Calculated properties

intermediate in the gas-phase ligand-exchange reaction Ga(CH$_{3}$)$_{3}$ + AlH$_{3}$ → GaH(CH$_{3}$)$_{2}$ + AlH$_{2}$(CH$_{3}$), spin singlet, original and newly formed bonds coexisting / ωB97M-V//ωB97X-D3(BJ) (remark: not checked against measurements) / relative enthalpy at 298 K (vs. separated reactants) -97.8 kJ mol⁻¹
gas-phase reaction Si(NHMe)4 → SiH(NHMe)3 + HN=CH2 / ωB97M-V//PBE0-D3(BJ) (remark: not checked against measurements) / ΔH_298K for the reaction 180.3 kJ mol⁻¹ / ΔG (298 K, 1 bar) 126 kJ mol⁻¹ / ΔG (500 K, 1 bar) 89 kJ mol⁻¹ / ΔG (700 K, 1 bar) 53 kJ mol⁻¹
surface decomposition of SiFI* to SiI* + F* on the Si termination of NiSi$_{2}$(111) / harmonic transition-state theory on rev-vdW-DF2 (remark: this method missed its lab check on barriers; only an estimate, as no saddle converged) / base-10 logarithm of the forward reaction rate constant in s⁻¹ at 200 °C 5.9 / base-10 logarithm of the forward reaction rate constant in s⁻¹ at 300 °C 7.1 / base-10 logarithm of the forward reaction rate constant in s⁻¹ at 400 °C 7.9 / log10 of the reverse reaction rate per site in s⁻¹ at unit coverages and 300 °C 3.8
a-InGaO (In:Ga = 2:1), O atom (bonded to 5 In; 3.21 Å from the defect) at an O vacancy (charge 0; the missing O was bonded to 4 In; nearest metals In at 1.9 Å, In at 2.1 Å, In at 2.2 Å, In at 2.6 Å and In at 3.6 Å) / DFT-r2SCAN (remark: not checked against measurements; a learned potential made the glass; it may ionize in a larger cell; with the core hole its sign may differ) / initial-state O 1s core-level shift (CLS) from the mean O binding energy in the defect-free film -0.04 eV / O 1s BE shift (initial state only, same atom, defective minus pristine) -0.03 eV
GaN in P63mc, perfect basal screw dislocation, Burgers vector 1/3⟨11-20⟩, line along ⟨11-20⟩, core structure: shuffle set, in the middle of a six-membered ring, dipole array with cores 16 Å apart / DFT-r2SCAN (remark: not checked against measurements) / minimum bond angle at the core 91 ° / maximum bond angle at the dislocation core 130 ° / lowest Voronoi volume change per atom with respect to the bulk, dislocation core -1.8 % / upper limit of the per-atom Voronoi volume change with respect to the perfect crystal, core region 3.2 %
W(110) with 3.5 I/nm² on the terrace, etch step *WI + *I → WI2(g) (the W is an adatom, and takes I from the terrace), 1.13 nm² surface cell / transition-state theory on rev-vdW-DF2//r²SCAN+rVV10 (remark: not checked against measurements; another form of the site takes a further ligand with no barrier; the products lie above the transition state) / log10(k [s⁻¹]) of the activated step at 25 °C 9.8 / log10(k [s⁻¹]) of the activated step at 250 °C 11.0 / log10(k [s⁻¹]) of the activated step at 600 °C 11.7
TiO$_{2}$:Ga,Ta (rutile, 1 Ga_Ti + 1 Ta_Ti in 16 f.u.), lowest arrangement found, stress-free, space group Fmmm / DD-PBE0 on r²SCAN+rVV10 geometries (remark: not checked against measurements) / calculated energy gap 3.10 eV
elementary step *Al(acac) → *Al + *acac over Mo(321), acac: acetylacetonate / harmonic transition-state theory on r²SCAN+rVV10//rev-vdW-DF2 (remark: the same calculation in rev-vdW-DF2 missed its lab check on barriers; the saddle has no imaginary mode on a rigid slab; DFT didn't follow the whole path) / base-10 logarithm of the forward reaction rate constant in s⁻¹ at 200 °C 3.1 / base-10 logarithm of the forward reaction rate constant in s⁻¹ at 300 °C 4.7 / base-10 logarithm of the forward reaction rate constant in s⁻¹ at 400 °C 5.9 / log10 of the reverse reaction rate per site in s⁻¹ at unit coverages and 300 °C 3.4
an O vacancy with added H and F near the interface of amorphous SiO2 on amorphous InGaZnO4 (model 2), 0.5 Å into the amorphous InGaZnO4 from interface 2 / DFT-r2SCAN (remark: one site in one model; the defect moves or rebonds away from this site; a lower structure may be missing; not checked against measurements) / binding energy (positive if bound) relative to a free H atom and a free F atom (charge +2 before and after) 7.69 eV / binding energy (positive if bound) relative to a free H atom and a free F atom (Fermi level at the VBM of amorphous InGaZnO4) 7.69 eV / binding energy (positive if bound) relative to a free H atom and a free F atom (Fermi level at mid-gap of amorphous InGaZnO4) 7.69 eV / binding energy (positive if bound) relative to a free H atom and a free F atom (Fermi level at the CBM of amorphous InGaZnO4) 7.69 eV
zinc blende CdS, interstitial Ti atom / DFT-HSE06 (remark: this charge state isn't settled) / nearest-neighbour distance d$_{NN}$ of Ti (neighbour: S), charge +4 2.26 Å / nearest-neighbour distance d$_{NN}$ of Ti (neighbour: S), charge +3 2.37 Å / nearest-neighbour distance d$_{NN}$ of Ti (neighbour: S), charge +2 2.47 Å
otherwise H-covered Si(001)-(2×1) with SB steps (nonrebonded), reaction Cl* + H* → HCl(g) (recombinative desorption) at two neighbouring atoms of a step's edge (Si-Cl and Ge-H), 4.73 nm² surface cell / HSE06-D3(BJ)//r²SCAN+rVV10 (remark: r2SCAN+rVV10 missed its lab check on barriers; a spin crossing wasn't calculated; a state with two lone dangling bonds may have a lower, spin-polarized form; its electronic state is in doubt; no saddle was found) / E$_{act}$ 2.86 eV
clean a-InGaZnO$_{4}$ slab, C atom (bonded to O and Co) of intact adsorbed CoCp(CO)2, θ = 0.86 nm⁻² / HSE06 ΔSCF on r²SCAN+rVV10 geometries (remark: its lab check passed, but had no case like this; one small patch, and a learned potential made the glass; a bond of the surface opens; less sure, as electrons probably drifted into a level that the hole pulls down) / C 1s core-level binding energy (CLBE, from the surface's pre-adsorption vacuum level, aligned to one measured peak) 293.53 eV
a-InZnO (In:Zn = 1:3), O atom (bonded to 2 In and 1 Zn; to 2 In and 2 Zn without the defect; 2.54 Å from the defect) at an O vacancy holding one H (charge +1; as H on metal; the missing O was bonded to 2 In and 2 Zn; nearest metals Zn at 1.8 Å, Zn at 2.3 Å, In at 2.5 Å, In at 2.6 Å and Zn at 2.8 Å) / DFT-r2SCAN (remark: not checked against measurements; a learned potential made the glass; without the cell's charged background, about 0.2 eV higher per unit of positive charge; with the core hole its sign may differ) / initial-state O 1s core-level shift (CLS) from the mean O binding energy in the defect-free film -0.04 eV / O 1s BE shift (initial state only, same atom, defective minus pristine) -0.13 eV
gaseous GaBr3(C2H4), name: tribromo(ethylene)gallium / B2GP-PLYP-D3(BJ)//ωB97X-D3(BJ) (remark: not checked against measurements) / vertical ionisation energy (VIE) 10.37 eV / IP_ad 9.59 eV / vertical electron affinity (VEA) 0.26 eV / EA_adiab 2.10 eV / vertical detachment energy (VDE) of the anion 3.35 eV
silanol-terminated SiO$_{2}$(101) in the α-cristobalite structure, α$_{OH}$ = 4.9 OH/nm² (single silanols only), reaction O-H* + SiMe3(NEt2) → O-SiMe2(NEt2)* + CH4 (first ligand exchange), 1.63 nm² surface cell / rev-vdW-DF2//r²SCAN+rVV10 (remark: r2SCAN+rVV10 missed its lab check on barriers) / energy barrier measured from the adsorbed state 1.82 eV / ΔE‡ measured from the infinitely separated reactants 0.94 eV / reverse barrier from the adsorbed products 2.83 eV / ΔE‡_overall, largest rise from any state to a subsequent one, desorption step included 1.82 eV
gas-phase reaction GeF3Cl → GeF2Cl + F / a collision-limit estimate on PBE0-D3(BJ) (remark: not checked against measurements) / upper limit of log10 k∞ (k∞ in s⁻¹) at 200 °C -36.4 / upper limit of log10 k∞ (k∞ in s⁻¹) at 300 °C -27.0 / upper limit of log10 k∞ (k∞ in s⁻¹) at 400 °C -20.3